Computed values

formula  symmetry  functional  remark  ΔH_mix relative to Ag3In (I4/mmm) and Au3In (I4/mmm) [meV atom⁻¹]
Ag2AuIn  Imm2  GGA-PBEsol  -  -36.17
AgAu5In2  C2  r²SCAN  doubtful: the cell and its end members may not have kept one structure  -19.93